Calculated properties

Zr₂CoNi₉ [P4/mmm, #123] by r²SCAN -> field gradient Vzz (Co) -3.17 ×10²¹ V/m², field gradient's asymmetry (Co) 0.00, quadrupole coupling size (Co) 32.1 MHz, highest NQR line (Co) 6.89 MHz
Ba₃HfS₅ [I4/mcm, #140] by HSE06 -> computed least direct gap 2.43 eV, computed band gap with spin-orbit coupling 2.42 eV, computed least direct gap with spin-orbit coupling 2.42 eV